Calculated properties

We ran r2SCAN+rVV10 + harmonic transition-state theory on rescaled r2SCAN geometries and vibrations on diffusion of interstitial O in TaB₂ in P6/mmm, hexagonal ((001) in-plane, fastest direction overall, O₂ gas at 1 bar, extrapolated from infinite dilution assuming no compound forms) (remark: not checked against measurements; the real crystal is probably full of vacancies, unlike this ideal one; a lower path may have been missed) and found that its common logarithm of the permeability coefficient in atoms per metre per second at 100 °C is -14.4, its common logarithm of the permeability coefficient in atoms per metre per second at 400 °C is -0.3 and its common logarithm of the permeability coefficient in atoms per metre per second at 800 °C is 6.3.
When Sc at the coincidence interface of Mo(001) with TiN(001) (one solute atom per 0.79 nm², matched at 8:9 surface cells, rotated by 45°, TiN strained by -0.7% and -0.7%) is calculated with RPBE (remark: the same calculation in r2SCAN missed its lab check; an idealized interface, with no sites tried inside the TiN), the free-surface minus interface segregation energy per solute atom (Rice-Wang, negative = embrittling), with the solute on the TiN fracture surface is 3.01 eV.
When CH₃ adsorbed at 8.8 Cl nm⁻² precoverage on the Al-terminated γ-TiAl(110) surface (cell cross-section 1.37 nm^2) is calculated with rev-vdW-DF2 (remark: the surface itself rearranges; the layer has a lower arrangement that the search missed; the search may have missed a lower arrangement of the layer; may include a further rebuilding of the surface; the layer is metastable), the net Bader charge of the adsorbate is -0.68 e, the work function shift upon adsorption is -0.43 eV and the wavenumber of the stiffest harmonic adsorbate mode is 3037 cm⁻¹.
When the pre-reaction complex of the gas-phase protolysis RuCl₄ + HN(CH₃)₂ → Ru(N(CH₃)₂)Cl₃ + HCl (multiplicity = 1) is calculated with PBE0-D3(BJ)//ωB97X-D3(BJ) (remark: not checked against measurements; a ground state's spin is unsure; spin-contaminated), the enthalpy at 298 K with respect to the infinitely separated reactants is -124.4 kJ mol⁻¹.